First-principles data

## Au₂MgSrSi₂ in P3̄m1
r2SCAN meta-GGA results
density: 7.660 g/cm³
mean distance to the nearest neighbour: 2.703 Å
lattice constant a: 4.339 Å
lattice constant c: 7.472 Å
mean distance from the Si site to its 7 nearest neighbours: 2.771 Å

## NiBa₃O₄ in R3̄c, under uniaxial strain of -1.2% in the [112̄0] direction
MACE-MPA-0+D3(BJ) (machine-learned potential) results
lowest optical phonon at the zone centre (negative if imaginary): 43.52 cm⁻¹

## NbP₄ in C2/c
PET-MAD-S 1.6 (machine-learned potential) results
remark: without LO-TO splitting
top optical phonon: 482 cm-1

## GeSnS₃Te in P3m1, ε_biax = -1.5% in the (0001) plane, all other strains zero
rVV10 results
density of states within about 0.2 eV of the Fermi level: 0.530 states/eV per atom
energy relative to the unstrained cell: 3.731 meV/atom
mean in-plane stress, positive in tension: -1.671 GPa

## Pb₃PtBa in I4mm
r²SCAN+SOC results
volume: 29.9 Å³/atom

## ScPdSn in F-43m, on the lattice of ScNiSn
vdW-DF3-opt1 results
density of states within about 0.2 eV of the Fermi level: 0.892 states/eV per atom
mean Fermi velocity: 3.446 10⁵ m/s

## In₂YCsI₄Br₂ in P1
HSE06 hybrid DFT results
theoretical smallest direct gap: 3.110 eV

## TaFeO₄ in F222
HSE06 hybrid DFT results
volume: 12.3 Å³/atom

## Cu₂AgPS₄ in Pmn2₁, (001) biaxial strain, ε = +0.8%
B3PW91 results
theoretical band gap: 2.75 eV

## cubic SnCa₂ in Fm3̄m, under uniaxial strain of -1% in the [001] direction
r2SCAN meta-GGA results
theoretical smallest direct gap: 0.936 eV
measured: unstrained SnCa2 (Pnma): band gap 0.9 eV (298 K)

## InPdHf in Cmcm
GGA-PBEsol results
remark: without LO-TO splitting
top optical phonon: 168 cm-1

## B2 AuZn in Pm-3m
HSE06 hybrid DFT results
remark: without LO-TO splitting
top optical phonon: 137 cm-1

## As₄Se₃Te₃ in Cm, (100) biaxial strain, ε = -2%
r²SCAN+D3(BJ) results
volume: 25.2 Å³/atom

## TiC in P-6m2
HISS results
theoretical band gap: 0.00 eV

## MnWV4 in F-43m
r2SCAN meta-GGA results
theoretical band gap: 0.00 eV

## TiMnAu4 in C2/m
r2SCAN meta-GGA results
lowest optical phonon at the zone centre (negative if imaginary): 63.32 cm⁻¹

## ZrSi₂ in P6₄22, in the unit cell of TaSi₂
GGA-PBEsol results
density of states within about 0.2 eV of the Fermi level: 0.433 states/eV per atom

## ZnMg₃Si₂O₈ in P3̄m1
r2SCAN meta-GGA results
energy of formation: -2.78 eV/atom

## Ru₃WTaTi in P3m1
r2SCAN meta-GGA results
volume: 15.0 Å³/atom

## Al₂Ga₂AsSb₃ in P3m1
r2SCAN meta-GGA results
remark: without LO-TO splitting
top optical phonon: 334 cm-1

## Li₄NI in R3̄m, in the unit cell of Li₄NBr
DD-RSH-CAM results
theoretical smallest direct gap: 3.820 eV

## B3N2P in I-4m2
SCAN results
mean electron mass: 0.44 m_e

## HfTiNi3W in R3m
GGA-PBEsol results
volume: 13.9 Å³/atom

## ThNBr in P4/nmm
GGA-PBEsol results
lattice constant a: 4.066 Å
lattice constant c: 7.474 Å
density: 8.763 g/cm³
mean distance to the nearest neighbour: 2.653 Å
measured: a = 4.11, c = 7.468 Å (PbFCl type)